Simulation summary

[r2SCAN] BaCo2F6 (P-31m), +1.6% uniaxial strain along [11-20]: largest on-site spin moment = 2.699 μ_B, E_strain = 0.494 meV per atom, uniaxial stress σ (positive in tension) = 0.650 GPa
[r2SCAN] MgV2Br6 (C2/m) (remark: not the ground state): largest on-site spin moment = 2.707 μ_B
[LDA] brannerite-type manganese metavanadate (C2/m): largest on-site spin moment = 4.089 μ_B
[r2SCAN+rVV10] InFeF6 (P-1), -1% uniaxial strain along [11-20]: largest on-site spin moment = 4.185 μ_B, E_strain = 0.165 meV per atom, uniaxial stress σ (positive in tension) = -0.394 GPa
[HSE12s] Sr2RuBO6 (Fm-3m) (remark: not the ground state): largest on-site spin moment = 1.814 μ_B
[PBEsol+SOC] Sc2NbVO7 (Cm): largest on-site spin moment = 1.592 μ_B, maximum magnitude of the site-projected orbital moment = 0.044 μ_B
[TASK] TaCoSn (F-43m), on the lattice of VCoSn: largest on-site spin moment = 0.002 μ_B
[mBJ] LaMnSbO6 (P312), -3% biaxial strain in the (10-10) plane, other dimensions held: largest on-site spin moment = 2.554 μ_B
[MS1] Sr2MnO2Cl2 (I4/mmm), +0.8% uniaxial strain along [001]: largest on-site spin moment = 4.478 μ_B
[AM05] Ba2LuFeO6 (Fm-3m) (remark: not the ground state): largest on-site spin moment = 2.277 μ_B
[r2SCAN] stannite-type CuMn2InSe4 (I-42m), -2.25% biaxial strain in the (001) plane: largest on-site spin moment = 4.335 μ_B, E_strain = 4.334 meV per atom, average in-plane stress (σxx + σyy)/2 (tensile > 0) = -1.268 GPa
[PBEsol] Zn5NiO6 (C2/m), +1.5% shear strain between [100] and [010]: largest on-site spin moment = 1.530 μ_B, E_strain = 0.472 meV per atom, shear stress τ = 1.056 GPa
[r2SCAN+D3(BJ)] TiVRhGa (F-43m): largest on-site spin moment = 2.405 μ_B
[r2SCAN] Ba2V3O9 (P21), +2.25% uniaxial strain along [001], other dimensions held: largest on-site spin moment = 0.771 μ_B
[r2SCAN] CdMn2TiO6 (R3), on the lattice of CdMn2SnO6: largest on-site spin moment = 4.222 μ_B
[HSE06] MoSbF6 (R-3) (remark: doubtful: it relaxed to a cell whose proportions differ from the given one's by over 8%): largest on-site spin moment = 2.021 μ_B